Simulation summary

(2×1)-reconstructed Si(100) carrying one H on every dimer atom, etch step (*Si)2(*SiH)SiH + H2O(g) + H2O(g) → (*Si)2SiH(OH) + *SiH2 + H2O(g) (H2O breaking the Si-Si dimer bond, with a second H2O as the proton's relay), surface unit cell of 1.18 nm² by r2SCAN+rVV10 (remark: this method missed its lab check on barriers) => activation barrier (from the adsorbed state) 1.25 eV, overall barrier (largest rise from any state to a later one, desorption included) 1.25 eV
otherwise H-saturated Ge(001)(2×1), reaction Si2Cl6(g) → Si2Cl5* + Cl* (dissociative adsorption) at the two atoms of one dimer (bare Ge and bare Ge), surface cell area 2.56 nm² by HSE06-D3(BJ)//r2SCAN+rVV10 (remark: r2SCAN+rVV10 missed its lab check on barriers; a barrierless path may exist) => activation barrier (from the adsorbed state) 0.44 eV, transition-state energy (relative to the separated reactants) -0.33 eV, reverse barrier 1.91 eV, overall barrier (largest rise from any state to a later one) 0.44 eV
OH-functionalized amorphous SiO$_2$ (4.1 groups/nm²), reaction O-H* + O-InEt2* → (O)2InEt* + C2H6 (later ligand exchange; following O-H* + InEt3 → O-InEt2* + C2H6; the grafted In is bonded to one O and one OH of the surface), 1.45 nm² surface cell by HSE06-D3(BJ)//r2SCAN+rVV10 (remark: r2SCAN+rVV10 missed its lab check on barriers; one patch of a glass that a learned potential made) => activation barrier 1.35 eV, reverse barrier (from the adsorbed products) 1.50 eV
Si$_{0.5}$Ge$_{0.5}$(100)(2×1) with two H per dimer (one on each atom), etch step (*Ge)2(*SiH)Ge• + SF4(g) → (*Ge)2(*SiH)GeF + SF3(g) (the dangling bond taking F from SF4), 1.22 nm² supercell by HSE06-D3(BJ)//r2SCAN+rVV10 (remark: this method missed its lab check on barriers; one random arrangement of the alloy; semilocal DFT tends to lower or remove radicals' barriers) => activation barrier (from the adsorbed state) 0.60 eV, transition-state energy (relative to the separated reactants) 0.23 eV, overall barrier (largest rise from any state to a later one, desorption included) 0.60 eV
(0001) face of beta-Si$_3$N$_4$ carrying 6.0 NH$_2$ and 6.0 NH groups per square nanometer, etch step (*N)SiF3 + Cl2(g) → *NCl + SiClF3(g) (Cl2 breaking the last Si-N back bond; once the site has reacted with 2 HF; the site also has a dative bond), 1.50 nm² supercell by HSE06-D3(BJ)//r2SCAN+rVV10 with a ωB97M-V cluster correction (remark: r2SCAN+rVV10 missed its lab check on barriers; a higher saddle may lie on the way; a lower path may exist; other bonds change too; the reference surface relaxed to a lower form) => activation barrier (from the adsorbed state) 1.75 eV, transition-state energy (relative to the separated reactants) 1.38 eV, overall barrier (largest rise from any state to a later one, desorption included) 1.75 eV
bare HfO$_2$(-111) slab of the monoclinic polymorph, reaction GaEt3 → GaEt2* + Et* (dissociative adsorption), surface cell area 1.31 nm² by r2SCAN+rVV10 (remark: this method missed its lab check on barriers; a lower path may exist) => activation barrier (from the adsorbed state) 0.50 eV, transition-state energy (relative to the separated reactants) -1.38 eV, reverse barrier 0.03 eV, overall barrier (largest rise from any state to a later one) 0.50 eV
H-covered InN(000-1), reaction NH2(g) + H* → NH3(g) (abstraction by a radical) at a surface N atom, H on three top atoms in four, 1.30 nm² cell by r2SCAN+rVV10 (remark: this method missed its lab check on barriers; the barrier may be largely the molecule's release from another site) => activation barrier (from the adsorbed state) 0.59 eV, transition-state energy (relative to the separated reactants) -0.09 eV, reverse barrier (from the adsorbed products) 0.47 eV